First-principles data

Within LAK on r2SCAN geometries, an O atom (bonded to 2 In, 1 Ga and 1 Zn; 3.28 Å from the defect) at an O vacancy holding one H (charge -1; as H on metal; the missing O was bonded to 3 In and 1 Ga; nearest metals Ga at 2.0 Å, In at 2.2 Å, In at 2.3 Å, In at 2.7 Å and In at 3.0 Å) in low-density a-InGaZnO4 (ρ = 5.53 g/cm³) (remark: such values missed their lab check; a learned potential made the glass; metals trap two of the electrons, and in HSE06 such forms are almost never as stable as charge +1) is found to have a quadrupole coupling C_Q of ¹⁷O of 2.80 MHz.